Calculated properties

crystal	case	method	remark	reactive adsorption energy from the gas (negative if exothermic) [eV]
GaCl3 adsorbed on the clean, buckled-dimer Si(100)-p(2×2) surface	coverage 0.85 per nm², reacted: split into Ga (on Si) and 3 × Cl (on Si), 3 Ga-Cl bonds opened	r2SCAN+rVV10	this method missed its lab check; counts from the monomer, though the vapour can be largely dimers; other products may be lower	-3.69